Computed values

Ag1 Nb1 Se3 in Cmcm; LDA (remark: doubtful: it includes the strain energy of another functional's geometry); ΔE$_{f}$ -0.55 eV/atom
W2MnS4Se2 in P3m1; rVV10 (remark: not the ground state); ΔE$_{f}$ -0.68 eV/atom
C3 Nb2 Ti2 in R3m; PBEsol; ΔE$_{f}$ -0.71 eV/atom
As1 Mg1 Na1 in P4/nmm; PET-OMat-S (machine-learned potential); ΔE$_{f}$ -0.63 eV/atom
AgIn2AsS2 in I-4m2; LDA; ΔE$_{f}$ -0.37 eV/atom
Cs2 I4 Se1 in I4/mmm; optB88-vdW; ΔE$_{f}$ -1.22 eV/atom
Bi2 Ca1 Mg1 Rb2 in P$\bar{4}$m2; HSE06 (remark: doubtful: it includes the strain energy of another functional's geometry); ΔE$_{f}$ -0.69 eV/atom
Ag1 Al1 Se4 Si1 in I$\bar{4}$; LDA; ΔE$_{f}$ -0.48 eV/atom
Cr7Ge in Pm-3; PET-OMat-S (machine-learned potential); ΔE$_{f}$ 0.01 eV/atom
Au2 Ba1 Ga2 Hf1 in P$\bar{6}$m2; LDA+SOC (remark: doubtful: it includes the strain energy of another functional's geometry); ΔE$_{f}$ -0.64 eV/atom
MoPt2Se4Te2 in C2/m; PBEsol (remark: doubtful: it includes the strain energy of another functional's geometry); ΔE$_{f}$ -0.17 eV/atom
SnSiGe2S4Se4 in C2/m; r2SCAN+D3(BJ); ΔE$_{f}$ -0.38 eV/atom
Ag1 Au1 In1 Y1 in F$\bar{4}$3m; HSE06; ΔE$_{f}$ -0.62 eV/atom
Ga2 In1 Ti3 in P4/mmm; PET-OMAD-S (machine-learned potential); ΔE$_{f}$ -0.42 eV/atom
Co1 W1 in P4/mmm; LDA; ΔE$_{f}$ -0.03 eV/atom
ordered Sn$_{0.25}$Ge$_{0.125}$Si$_{0.625}$ in P3m1; OFR2; ΔE$_{f}$ 0.14 eV/atom
Cd5 S2 Te4 Zn1 in P3m1; PBEsol+D3(BJ) (remark: doubtful: it includes the strain energy of another functional's geometry); ΔE$_{f}$ -0.36 eV/atom
ordered Ga$_{0.8}$Al$_{0.2}$N in I$\bar{4}$; optB86b-vdW (remark: doubtful: it includes the strain energy of another functional's geometry); ΔE$_{f}$ -0.82 eV/atom
ordered Sn$_{0.2}$Ge$_{0.4}$Si$_{0.4}$ in R3m; PBEsol; ΔE$_{f}$ 0.09 eV/atom
Ba1 O6 Se2 in R3; rVV10; ΔE$_{f}$ -1.15 eV/atom
Ge1 In1 Sb2 in R$\bar{3}$m; LAK; ΔE$_{f}$ 0.16 eV/atom
Al1 Ga6 N8 Y1 in P$\bar{4}$2m; r2SCAN; ΔE$_{f}$ -0.82 eV/atom
TaMo5 in Cmmm; HSE06; ΔE$_{f}$ -0.09 eV/atom
Al1 C4 Nb1 Ti6 in P$\bar{6}$m2; HSE06; ΔE$_{f}$ -0.82 eV/atom